[PBEsol] AgLi2AsS4 (space group I-42m): B_0 = 41 GPa
[PET-OMat-S (machine-learned potential)] Ga4Al3N7 (space group R3m): B_0 = 214 GPa
[HSE06] Mo1 Ni3 (space group P6₃/mmc): B_0 = 250 GPa
[PBEsol] BaSr7Si16 (space group Pm): B_0 = 38 GPa
[PBEsol] Cd2 S3 Te1 Zn2 (space group P3m1): B_0 = 58 GPa
[PBEsol] Zr5Ag (space group P4/mmm): B_0 = 102 GPa
[r²SCAN] Al1 Mg1 Pt2 (space group P4/mmm): B_0 = 176 GPa
[PBEsol] Al3 Ba1 Zn1 (space group I4̄m2): B_0 = 55 GPa
[PBEsol] In4AlAs3Sb2 (space group Imm2): B_0 = 52 GPa
[PBEsol] CaCrO4 (space group I41/amd): B_0 = 78 GPa; vs experimental value: bulk modulus = 103.7 GPa
[PBEsol] Br1 K2 O6 Y1 (space group Fm3̄m): B_0 = 123 GPa
[PBEsol] Mg1 Ru1 Te1 (space group F4̄3m): B_0 = 105 GPa
[LDA] Pb1 Pd1 Ti1 (space group F4̄3m): B_0 = 132 GPa
[rVV10] Hf1 S6 Te2 W3 (space group P3m1): B_0 = 52 GPa
[HISS] B2 In1 P2 Sb1 (space group P3m1): B_0 = 106 GPa
[PET-OMat-S (machine-learned potential)] N1 Zr4 (space group Pm3̄m): B_0 = 129 GPa
[PET-OMAD-S (machine-learned potential)] InB3N4 (space group P-43m): B_0 = 270 GPa
[GFN1-xTB (tight binding)] Al5 In1 P6 (space group C222): B_0 = 70 GPa
[PBEsol] O2 Sc2 Te1 (space group P3̄m1): B_0 = 120 GPa
[PBEsol] BaIrTe (space group P-6m2): B_0 = 73 GPa
[HSE06] PdSiGe (space group Pmn21): B_0 = 130 GPa
[PBEsol] TaNb3C3 (space group R3m): B_0 = 278 GPa
[PBEsol] Fe3GaSi2 (space group P6/mmm): B_0 = 178 GPa
[PBEsol] C5 Sc8 Si1 (space group I4̄): B_0 = 93 GPa